First-principles data

formula & symmetry & system & theory & remark & result & experiment \\
\hline
TiTaMo$_4$ & #65 & - & DFT-r2SCAN & - & electron-phonon coupling constant λ 0.241; electrons' mean free path at 300 K 14.86 nm & - \\
Ta$_2$V$_4$CN$_2$ & #5 & lattice fixed to that of Ta$_2$Nb$_4$CN$_2$ & DFT-PBEsol & - & electron-phonon coupling constant λ 0.490; electrons' mean free path at 300 K 2.627 nm & - \\
WVC$_2$ & #38 & - & DFT-r2SCAN & - & electron-phonon coupling constant λ 1.221; electrons' mean free path at 300 K 1.712 nm & - \\
ZrRu$_3$B & #221 & - & DFT-r2SCAN & - & electron-phonon coupling constant λ 0.224; electrons' mean free path at 300 K 16.33 nm & - \\
CuAl3 & Pmmn & - & DFT-PBEsol & - & electron-phonon coupling constant λ 0.353; electrons' mean free path at 300 K 18.04 nm & - \\
Mg$_2$La$_3$In & #65 & - & DFT-r2SCAN & - & electron-phonon coupling constant λ 0.721; electrons' mean free path at 300 K 2.101 nm & - \\
IrPtAl$_2$ & #67 & lattice fixed to that of IrCuAl$_2$ & DFT-PBEsol & - & electron-phonon coupling constant λ 0.344; electrons' mean free path at 300 K 7.700 nm & - \\
HfYB$_4$ & #47 & - & DFT-r2SCAN & - & electron-phonon coupling constant λ 0.269; electrons' mean free path at 300 K 15.78 nm & - \\
TaW$_2$MoAs$_4$ & #38 & - & DFT-r2SCAN & - & electron-phonon coupling constant λ 0.266; electrons' mean free path at 300 K 8.007 nm & - \\
ordered Zr$_{0.75}$Hf$_{0.25}$N & #25 & - & DFT-r2SCAN & - & electron-phonon coupling constant λ 0.426; electrons' mean free path at 300 K 7.805 nm & - \\
platinum digermanide (PtGe$_2$) & #58 & lattice fixed to that of PtSi$_2$ & DFT-r2SCAN & - & electron-phonon coupling constant λ 0.434; electrons' mean free path at 300 K 8.235 nm & - \\
TaRhRu2 & I-4m2 & on the lattice of TaRhCu2 & DFT-r2SCAN & doubtful & electron-phonon coupling constant λ 0.517 & - \\
W$_2$PtPd$_3$ & #25 & lattice fixed to that of Nb$_2$PtPd$_3$ & DFT-PBEsol & - & electron-phonon coupling constant λ 0.465; electrons' mean free path at 300 K 5.350 nm & - \\
MgScInSi & Pmmm & on the lattice of MgScInAl & DFT-PBEsol & - & electron-phonon coupling constant λ 0.554; electrons' mean free path at 300 K 6.102 nm & - \\
CaAuCu$_4$ & #216 & - & DFT-r2SCAN & - & electron-phonon coupling constant λ 0.304; electrons' mean free path at 300 K 11.12 nm & - \\
cubic perovskite BaNbO$_3$ & - & - & DFT-r2SCAN & - & electron-phonon coupling constant λ 0.217; electrons' mean free path at 300 K 15.40 nm & - \\
NbHf$_3$C$_4$ & #47 & - & DFT-r2SCAN & - & electron-phonon coupling constant λ 0.447; electrons' mean free path at 300 K 8.286 nm & - \\
RuNiAl$_2$ & #225 & - & DFT-PBEsol & - & electron-phonon coupling constant λ 0.160; electrons' mean free path at 300 K 25.87 nm & - \\
NbZr3C2N2 & Cmmm & on the lattice of HfZr3C2N2 & DFT-PBEsol & - & electron-phonon coupling constant λ 0.634; electrons' mean free path at 300 K 5.039 nm & - \\
copper (Cu) & - & +0.5% isotropic strain within the (110) plane & DFT-r2SCAN & - & electron-phonon coupling constant λ 0.128; electrons' mean free path at 300 K 40.08 nm & unstrained Cu (Fm-3m): electron–phonon coupling constant 0.08 (femtosecond pump-probe reflectivity) \\
Ta$_3$Ru & #223 & - & DFT-PBEsol & - & electron-phonon coupling constant λ 0.395; electrons' mean free path at 300 K 5.290 nm & - \\
VRe & #221 & - & DFT-PBEsol & - & electron-phonon coupling constant λ 0.358; electrons' mean free path at 300 K 11.56 nm & - \\
Nb$_4$MoN$_5$ & #38 & - & DFT-r2SCAN & - & electron-phonon coupling constant λ 0.322; electrons' mean free path at 300 K 10.37 nm & - \\
AuSb & #225 & - & DFT-r2SCAN & doubtful: two programs disagree under PBEsol & electron-phonon coupling constant λ 0.894 & - \\